{"compound": "TiN (titanium nitride)", "system": "vacancy-assisted diffusion of substitutional Ni on Ti sites, path: the lowest for long-range travel", "method": "PBEsol", "remark": "not checked against measurements", "lowest principal value of the saddle's elastic dipole less the ground state's orientation average (positive if it expands the crystal) [eV]": -0.1, "middle principal value of the saddle's elastic dipole less the ground state's orientation average (positive if it expands the crystal) [eV]": 9.0, "highest principal value of the saddle's elastic dipole less the ground state's orientation average (positive if it expands the crystal) [eV]": 19.8}
{"compound": "HfSiO4", "space_group": "I41/amd", "system": "Zr migration by the interstitial mechanism, path: the lowest for long-range travel along one line, charge +4", "method": "HSE06", "remark": "a rival form or path lies close; not checked against measurements", "lowest principal value of the saddle's elastic dipole less the ground state's orientation average (positive if it expands the crystal) [eV]": -22.2, "middle principal value of the saddle's elastic dipole less the ground state's orientation average (positive if it expands the crystal) [eV]": 7.3, "highest principal value of the saddle's elastic dipole less the ground state's orientation average (positive if it expands the crystal) [eV]": 12.9}
{"compound": "wurtzite BeO", "space_group": "P63mc", "system": "Ni migration by the vacancy mechanism, path: the lowest for long-range travel within one plane, on Be's site, paired with a vacancy of Be, charge -2", "method": "PBEsol", "remark": "a rival form or path lies close; the supercell may bias an open shell's anisotropy; not checked against measurements", "lowest principal value of the saddle's elastic dipole less the ground state's orientation average (positive if it expands the crystal) [eV]": -4.9, "middle principal value of the saddle's elastic dipole less the ground state's orientation average (positive if it expands the crystal) [eV]": -1.7, "highest principal value of the saddle's elastic dipole less the ground state's orientation average (positive if it expands the crystal) [eV]": 11.2}
{"compound": "Ni (nickel)", "system": "vacancy-assisted diffusion of substitutional Ta on Ni sites, path: the lowest for long-range travel", "method": "RPBE", "remark": "this method missed its lab check", "lowest principal value of the saddle's elastic dipole less the ground state's orientation average (positive if it expands the crystal) [eV]": -2.0, "middle principal value of the saddle's elastic dipole less the ground state's orientation average (positive if it expands the crystal) [eV]": 1.1, "highest principal value of the saddle's elastic dipole less the ground state's orientation average (positive if it expands the crystal) [eV]": 8.1}
{"compound": "zinc blende silicon carbide", "system": "vacancy-assisted diffusion of substitutional Te on Si sites, path: the lowest for long-range travel, charge +1", "method": "HSE06", "remark": "a rival form or path lies close; not checked against measurements", "lowest principal value of the saddle's elastic dipole less the ground state's orientation average (positive if it expands the crystal) [eV]": 6.8, "middle principal value of the saddle's elastic dipole less the ground state's orientation average (positive if it expands the crystal) [eV]": 22.2, "highest principal value of the saddle's elastic dipole less the ground state's orientation average (positive if it expands the crystal) [eV]": 28.0}
{"compound": "C-type yttrium oxide", "system": "Heᵢ migration, path: the lowest for long-range travel, charge 0", "method": "PBEsol", "remark": "not checked against measurements", "lowest principal value of the saddle's elastic dipole less the ground state's orientation average (positive if it expands the crystal) [eV]": -0.1, "middle principal value of the saddle's elastic dipole less the ground state's orientation average (positive if it expands the crystal) [eV]": 1.9, "highest principal value of the saddle's elastic dipole less the ground state's orientation average (positive if it expands the crystal) [eV]": 4.0}
{"compound": "c-boron nitride", "system": "vacancy-assisted diffusion of substitutional La on B sites, path: the lowest for long-range travel, charge -3", "method": "HSE06", "remark": "not checked against measurements", "lowest principal value of the saddle's elastic dipole less the ground state's orientation average (positive if it expands the crystal) [eV]": -20.0, "middle principal value of the saddle's elastic dipole less the ground state's orientation average (positive if it expands the crystal) [eV]": 1.9, "highest principal value of the saddle's elastic dipole less the ground state's orientation average (positive if it expands the crystal) [eV]": 20.0}
{"compound": "anatase TiO2", "space_group": "I41/amd", "system": "Fe migration by the interstitial mechanism, path: the lowest for long-range travel, charge +3", "method": "HSE06", "remark": "the supercell may bias an open shell's anisotropy; not checked against measurements", "lowest principal value of the saddle's elastic dipole less the ground state's orientation average (positive if it expands the crystal) [eV]": -7.3, "middle principal value of the saddle's elastic dipole less the ground state's orientation average (positive if it expands the crystal) [eV]": 1.6, "highest principal value of the saddle's elastic dipole less the ground state's orientation average (positive if it expands the crystal) [eV]": 4.6}
{"compound": "zinc-blende SiGe", "space_group": "F-43m", "system": "V migration by the interstitial mechanism, an ordered alloy, path: the lowest for long-range travel, charge 0", "method": "r2SCAN", "remark": "a change of spin could lower the barrier; not checked against measurements", "lowest principal value of the saddle's elastic dipole less the ground state's orientation average (positive if it expands the crystal) [eV]": 3.2, "middle principal value of the saddle's elastic dipole less the ground state's orientation average (positive if it expands the crystal) [eV]": 6.2, "highest principal value of the saddle's elastic dipole less the ground state's orientation average (positive if it expands the crystal) [eV]": 10.1}
{"compound": "θ-alumina", "space_group": "C2/m", "system": "Crᵢ migration, path: the lowest for long-range travel along one line, charge 0", "method": "HSE06", "remark": "a rival form or path lies close; the supercell may bias an open shell's anisotropy; not checked against measurements", "lowest principal value of the saddle's elastic dipole less the ground state's orientation average (positive if it expands the crystal) [eV]": -1.9, "middle principal value of the saddle's elastic dipole less the ground state's orientation average (positive if it expands the crystal) [eV]": -0.5, "highest principal value of the saddle's elastic dipole less the ground state's orientation average (positive if it expands the crystal) [eV]": 1.1}
{"compound": "AlAs (aluminum arsenide)", "system": "vacancy-assisted diffusion of substitutional In on Al sites, path: the lowest for long-range travel, charge -3", "method": "HSE06", "remark": "a rival form or path lies close; not checked against measurements", "lowest principal value of the saddle's elastic dipole less the ground state's orientation average (positive if it expands the crystal) [eV]": -5.8, "middle principal value of the saddle's elastic dipole less the ground state's orientation average (positive if it expands the crystal) [eV]": -1.8, "highest principal value of the saddle's elastic dipole less the ground state's orientation average (positive if it expands the crystal) [eV]": 3.3}
{"compound": "zinc-blende GaP", "space_group": "F-43m", "system": "Cl migration by the interstitial mechanism, path: the lowest for long-range travel, charge -1", "method": "r2SCAN", "remark": "a rival form or path lies close; not checked against measurements", "lowest principal value of the saddle's elastic dipole less the ground state's orientation average (positive if it expands the crystal) [eV]": -5.9, "middle principal value of the saddle's elastic dipole less the ground state's orientation average (positive if it expands the crystal) [eV]": -3.2, "highest principal value of the saddle's elastic dipole less the ground state's orientation average (positive if it expands the crystal) [eV]": 11.2}